First-principles data

* GeH(GeH3)2-H oxidation at the Ge-H bond (Ge cluster model, oxidant: H2O2, solvent: water), oxidation in a single elementary step, 1 molar etchant, 4 more waters included explicitly: ωB97M-V/SMD//B3LYP-D4 (remark: this method missed its lab check; probably too high, as this functional overestimates saddles with a long O-O bond) electronic energy of the transition state relative to the separated reactants (Ge-O forms, H-O forms, Ge-H breaks, O-O breaks and 3 H transfers) 117.3 kJ/mol
* Hf(OH)3-NHHf(OH)3 + H3O⁺ acid hydrolysis reaction (aq, Hf–N cleavage, cluster model of oxidized Hf nitride surface), extra explicit H2O: 3, etchant: 1 mol/L, reaction type: hydrolysis: ωB97M-V/SMD//B3LYP-D4 (remark: this method missed its lab check; no saddle was found, so a constrained structure stands in for it; includes the metal's uptake of water; the metal may hold too few waters; forms with a further bridge, which can be much lower, were left out) electronic energy change from isolated reactants to the transition state for hafnium–nitrogen bond cleavage -195.6 kJ mol⁻¹
* GeH2(GeH3)-H oxidation at the Ge-H bond (Ge cluster model, oxidant: H2O2, solvent: water), oxidation in a single elementary step, 1 molar etchant, 3 more waters included explicitly: ωB97M-V/SMD//B3LYP-D4 (remark: this method missed its lab check; probably too high, as this functional overestimates saddles with a long O-O bond) electronic energy of the transition state relative to the separated reactants (Ge-O forms, H-O forms, Ge-H breaks, O-O breaks and 4 H transfers) 126.5 kJ/mol
* Ge-Ge bond oxidation by aqueous H2O2 in wet etching of germanium (modeled as a GeH2(GeH3)-GeH3 cluster), oxidation in a single elementary step, 1 molar etchant, 3 more waters included explicitly: ωB97M-V/SMD//B3LYP-D4 (remark: this method missed its lab check; probably too high, as this functional overestimates saddles with a long O-O bond) electronic energy of the transition state relative to the separated reactants (2 Ge-O bonds form, Ge-Ge breaks, O-O breaks and 4 H transfers) 132.1 kJ/mol
* Ge-Ge bond oxidation by aqueous H2O2 in wet etching of germanium (modeled as a Ge(GeH3)2(OH)-GeH3 cluster), oxidation in a single elementary step, 1 molar etchant, 3 more waters included explicitly: ωB97M-V/SMD//B3LYP-D4 (remark: this method missed its lab check; probably too high, as this functional overestimates saddles with a long O-O bond) electronic energy of the transition state relative to the separated reactants (2 Ge-O bonds form, Ge-Ge breaks, O-O breaks and 2 H transfers) 104.6 kJ/mol
* the aqueous oxidation of the Ge-Ge bond of Ge(SiH3)2(OH)-GeH3 (a cluster model of SiGe) by H2O2, 3 further explicit waters, etchant at 1 mol/L, one-step oxidation: ωB97M-V/SMD//B3LYP-D4 (remark: this method missed its lab check; probably too high, as this functional overestimates saddles with a long O-O bond) electronic energy of the transition state relative to the separated reactants (2 Ge-O bonds form, Ge-Ge breaks, O-O breaks and 2 H transfers) 107.3 kJ/mol
* oxidation of GeH(SiH3)2-GeH3 (a cluster analogue of SiGe) at its Ge-Ge linkage by H2O2 in aqueous media, oxidation in a single elementary step, 1 molar etchant, 3 more waters included explicitly: ωB97M-V/SMD//B3LYP-D4 (remark: this method missed its lab check; probably too high, as this functional overestimates saddles with a long O-O bond) electronic energy of the transition state relative to the separated reactants (2 Ge-O bonds form, Ge-Ge breaks, O-O breaks and 4 H transfers) 135.3 kJ/mol
* GeH(GeH3)(OH)-H oxidation at the Ge-H bond (Ge cluster model, oxidant: H2O2, solvent: water), oxidation in a single elementary step, 1 molar etchant, 3 more waters included explicitly: ωB97M-V/SMD//B3LYP-D4 (remark: this method missed its lab check; probably too high, as this functional overestimates saddles with a long O-O bond) electronic energy of the transition state relative to the separated reactants (Ge-O forms, H-O forms, Ge-H breaks, O-O breaks and 4 H transfers) 112.5 kJ/mol
* the aqueous oxidation of the Ge-Ge bond of Ge(GeH3)2F-GeH3 (a cluster model of germanium) by peracetic acid, 3 further explicit waters, etchant at 1 mol/L, one-step oxidation: ωB97M-V/SMD//B3LYP-D4 (remark: this method missed its lab check; probably too high, as this functional overestimates saddles with a long O-O bond) electronic energy of the transition state relative to the separated reactants (3 Ge-O bonds form, Ge-Ge breaks, O-O breaks and H transfer) 72.6 kJ/mol
* aqueous-phase oxidation of the Ge-H bond in the GeH(GeH3)2-H cluster model of Ge by the HO2⁻ anion, oxidation in a single elementary step, 1 molar etchant, 3 more waters included explicitly: ωB97M-V/SMD//B3LYP-D4 (remark: this method missed its lab check; probably too high, as this functional overestimates saddles with a long O-O bond) electronic energy of the transition state relative to the separated reactants (Ge-O forms, H-O forms, Ge-H breaks and O-O breaks) 88.5 kJ/mol
* oxidative attack of peracetic acid on the Ge–Sn bond of GeH2(OH)–SnH3 (a cluster mimicking GeSn) in aqueous medium, oxidation in a single elementary step, 1 molar etchant, 3 more waters included explicitly: ωB97M-V/SMD//B3LYP-D4 (remark: this method missed its lab check; probably too high, as this functional overestimates saddles with a long O-O bond) electronic energy of the transition state relative to the separated reactants (Ge-O forms, Sn-O forms, Ge-Sn breaks and O-O breaks) 71.4 kJ/mol
* wet chemical oxidation of the Si-Ge bond in SiGe (cluster model Si(GeH3)(OH)2-GeH3) by aqueous H2SO5, +3 explicit H2O, [preassociated etchant] = 1 M, one-step oxidation: ωB97M-V/SMD//B3LYP-D4 (remark: this method missed its lab check; a structure keeps a stray imaginary mode) electronic energy of the transition state relative to the separated reactants (Si-O forms, Ge-O forms, Si-Ge breaks, O-O breaks and 2 H transfers) 43.9 kJ/mol
* the aqueous oxidation of the Si-H bond of SiH(SiH3)2-H (a cluster model of silicon) by H2O2 with HF, 3 further explicit waters, etchant at 1 mol/L, its parts already together, one-step oxidation: ωB97M-V/SMD//B3LYP-D4 (remark: this method missed its lab check; probably too high, as this functional overestimates saddles with a long O-O bond) electronic energy of the transition state relative to the separated reactants (Si-O forms, H-O forms, Si-H breaks, O-O breaks and 2 H transfers) 130.0 kJ/mol
* aqueous H2O2 oxidation of the Ge–H bond in the SiGe model cluster Ge(GeH3)2(SiH3)–H, oxidation in a single elementary step, 1 molar etchant, 3 more waters included explicitly: ωB97M-V/SMD//B3LYP-D4 (remark: this method missed its lab check; probably too high, as this functional overestimates saddles with a long O-O bond) electronic energy of the transition state relative to the separated reactants (Ge-O forms, H-O forms, Ge-H breaks, O-O breaks and 4 H transfers) 111.3 kJ/mol
* aqueous H2O2 oxidation of the Ge–H bond in the SiGe model cluster Ge(SiH3)(OH)2–H, oxidation in a single elementary step, 1 molar etchant, 3 more waters included explicitly: ωB97M-V/SMD//B3LYP-D4 (remark: this method missed its lab check; probably too high, as this functional overestimates saddles with a long O-O bond) electronic energy of the transition state relative to the separated reactants (Ge-O forms, H-O forms, Ge-H breaks, O-O breaks and 4 H transfers) 112.6 kJ/mol
* Si(CH3)2(OH)–OSi(OH)3 + H3PO4 (aqueous Si–O cleavage, low-k organosilicate cluster model), explicit solvation by 3 extra waters, 1 molar etchant, direct channel, not via an adduct: ωB97M-V/SMD//B3LYP-D4 (remark: this method missed its lab check) electronic energy of the transition state relative to the separated reactants (Si-O forms, Si-O breaks and 2 H transfers) 32.3 kJ/mol, electronic energy of the post-reactive complex measured from the reactants at infinite separation -59.5 kJ mol⁻¹